DFT results

1. LaCmBr3Cl3 (P-6, hexagonal), +3% axial strain in the [11-20] direction: HSE06 calculated band gap 4.85 eV
2. NbPtGa (P-62m, hexagonal): optPBE-vdW calculated band gap 0.00 eV
3. VNiSb (Pnma, orthorhombic), lattice parameters set to VNiAs values: HISS calculated band gap 0.00 eV
4. Sc2Hf2O7 (Fd-3m): r2SCAN0 calculated band gap 4.93 eV